DFT results

interstitial H near the interface of GeO2 on Ge(001), 3.7 Å into the amorphous GeO2 from interface 1, bonded to 1 O at charge +1, bonded to 1 O at charge -1
functional: HISS
remark: one site in one model; one charge is only metastable; the H stays a proton, with its electrons on the stack's own atoms; the same calculation in HSE06 missed its lab check
thermodynamic transition level ε(0/-1) relative to the Ge valence band maximum: 0.95 eV